Calculated properties

- Mg2PdAl [P63/mmc]: BLYP DOS within ~0.4 eV of EF 0.315 states/eV per atom
- W8CoNi [P4/m], 1 + 1 superlattice: DFT-r2SCAN DOS within ~0.4 eV of EF 0.742 states/eV per atom, spin polarization near the Fermi level 2.49 %, maximum site-projected spin moment 1.751 μB
- U2BiSbTe2 [P21/m], 2 + 2 superlattice: DFT-PBEsol DOS within ~0.4 eV of EF 2.202 states/eV per atom, spin polarization near the Fermi level 85.76 %, maximum site-projected spin moment 2.349 μB
- A15 Nb3Te: DFT (LDA) DOS within ~0.4 eV of EF 0.538 states/eV per atom
- Rh6CoNi [P4/mmm], 1/1 superlattice: DFT-PBEsol (remark: doubtful) DOS within ~0.4 eV of EF 1.478 states/eV per atom
- Ta6RhSb [P-4m2], 2/2 superlattice: DFT-HSE06 DOS within ~0.4 eV of EF 0.552 states/eV per atom
- ordered Hf0.5Ti0.5S2 [P-3m1], 2/2 superlattice: rev-vdW-DF2 DOS within ~0.4 eV of EF 0.415 states/eV per atom
- MoRuCo [P63/mmc]: r2SCAN-L (remark: doubtful: the average over energy may be far from the value at the Fermi level itself, and can even change the other way) DOS within ~0.4 eV of EF 0.776 states/eV per atom
- CoSi [Pmmn]: AM05 DOS within ~0.4 eV of EF 0.707 states/eV per atom, spin polarization near the Fermi level -0.66 %, maximum site-projected spin moment 0.358 μB
- MoAs [I41md]: mBEEF DOS within ~0.4 eV of EF 0.623 states/eV per atom
- Sr2Ag2Pd2ZnGe3 [P-4m2], 1/1 superlattice: HSE03 DOS within ~0.4 eV of EF 0.393 states/eV per atom
- NbMoRu2Co2 [P-6m2], 1/1 superlattice: DFT (LDA) (remark: doubtful: the average over energy may be far from the value at the Fermi level itself, and can even change the other way) DOS within ~0.4 eV of EF 0.680 states/eV per atom
- Mo4Rh2CoNi [Pmm2], 1/1 superlattice: DFT-r2SCAN (remark: doubtful: the average over energy may be far from the value at the Fermi level itself, and can even change the other way) DOS within ~0.4 eV of EF 0.757 states/eV per atom
- HfSb2 [P4/nmm]: MS-B86bl DOS within ~0.4 eV of EF 0.350 states/eV per atom
- Ti4IrCu [P4/mmm]: DFT (LDA) DOS within ~0.4 eV of EF 0.734 states/eV per atom
- YLuNi4Sb2 [P-6m2], 1 + 1 superlattice: LDA (VWN) DOS within ~0.4 eV of EF 0.638 states/eV per atom
- Fe2ZnSi [P4/mmm]: DFT-r2SCAN DOS within ~0.4 eV of EF 0.758 states/eV per atom, spin polarization near the Fermi level -58.82 %, maximum site-projected spin moment 2.168 μB
- Y4PdPtAl2 [Pmm2], 1/1 superlattice: r2SCAN+rVV10 DOS within ~0.4 eV of EF 0.848 states/eV per atom
- VFePt2 [P4/mmm]: DFT-PBEsol (remark: doubtful) DOS within ~0.4 eV of EF 0.821 states/eV per atom, spin polarization near the Fermi level -73.89 %, maximum site-projected spin moment 2.363 μB, magnetocrystalline anisotropy energy E_MCA (positive favors an easy axis) -0.166 meV atom⁻¹, magnetocrystalline anisotropy constant K (K > 0 for an easy axis) -1.967 MJ/m³, orbital moment m_orb of the most strongly magnetic element 0.068 μB
- VFe2Pt2 [C2/m]: DFT-PBEsol (remark: doubtful) DOS within ~0.4 eV of EF 1.052 states/eV per atom, spin polarization near the Fermi level -29.06 %, maximum site-projected spin moment 2.525 μB
- Ag2SnAsSe2S2 [P1], 1 + 1 superlattice: DFT-PBEsol DOS within ~0.4 eV of EF 0.366 states/eV per atom
- Ga2AlBP3Sb [P3m1], 1/1 superlattice: DFT-HSE06 DOS within ~0.4 eV of EF 0.098 states/eV per atom
- MnV2Mo [Immm]: DFT-PBEsol DOS within ~0.4 eV of EF 0.724 states/eV per atom
- TiNbIr2SiGe [P-6m2], 2/2 superlattice: r2SCAN+SOC (remark: doubtful: the cell's symmetry or starting geometry may have kept it from a lower structure) DOS within ~0.4 eV of EF 0.479 states/eV per atom
- ordered ZrTe0.5Se0.5 [Pmc21]: vdW-DF-cx DOS within ~0.4 eV of EF 0.440 states/eV per atom
- VNi3 [Pmmn]: DFT-PBEsol DOS within ~0.4 eV of EF 0.870 states/eV per atom
- SnPbTe2 [P-6m2], 2/2 superlattice: r2SCAN+rVV10 DOS within ~0.4 eV of EF 0.130 states/eV per atom
- MnCu [Pmmm], 1/1 superlattice: vdW-DF-C09 DOS within ~0.4 eV of EF 1.005 states/eV per atom, spin polarization near the Fermi level 0.15 %, maximum site-projected spin moment 2.523 μB
- Hf2V4AsP [C2/m], 2/2 superlattice: DFT-r2SCAN DOS within ~0.4 eV of EF 0.537 states/eV per atom
- CoMoAs2 [P63/mmc]: DFT-r2SCAN DOS within ~0.4 eV of EF 0.440 states/eV per atom
- Ti2TaNb [Pmm2], 1 + 1 superlattice: DFT-r2SCAN DOS within ~0.4 eV of EF 1.363 states/eV per atom
- TiFeIrGa [F-43m]: WC DOS within ~0.4 eV of EF 0.346 states/eV per atom